Calculated properties

RuO2(ads) → RuO(ads) + O(ads) on the Ru(10-15) surface / rev-vdW-DF2 (remark: this method puts whole depositions too far uphill) / ΔE of reaction with adsorbates at infinite separation: -0.58 eV
Mo(OH)* → Mo* + OH* on the Mo(110) surface / RPBE//rev-vdW-DF2 (remark: this method puts whole depositions too far uphill) / ΔE of reaction with adsorbates at infinite separation: -0.25 eV